First-principles data

GaEt3 adsorbed on Ge(100)-(2×1), with one OH and one H on each dimer, and every OH on the same side of the row, molecularly adsorbed at 0.78 per nm²
functional: r2SCAN+rVV10
remark: at best metastable, as a reacted form is lower in r2SCAN+rVV10
shortest bond from adsorbate Ga to surface O: 2.10 Å
largest change in Ga-C bond length on adsorption: 0.031 Å